DFT results

When I41/amd Sn(100) on R-3m GeSb2Te4(0001) is calculated with r²SCAN+rVV10, the shortest distance across the interface is 3.27 Å and the interface dipole is -0.18 eV. We ran r²SCAN+rVV10 with HSE06 band edges on Pm-3n V3Ge(100) on F-43m AlSb(110) (remark: this method failed a lab check: a barrier's change between two metals on one substrate) and found that its Schottky barrier height for electrons is 0.94 eV and its Schottky barrier height for holes is 0.61 eV. When Pnnm CuSe2 (001)/Pmn21 Ag3PS4 (110) is calculated with r²SCAN+rVV10 (remark: this method failed a lab check: work of separation), the W_sep is 0.59 J/m2. When crystalline TiW on top of Al2O3 is calculated with r2SCAN (remark: a learned potential made the glass), the vacuum work function of the electrode cleaved from the insulator is 4.522 eV and the unrelaxed interfacial separation energy per unit area is 3.854 J/m2.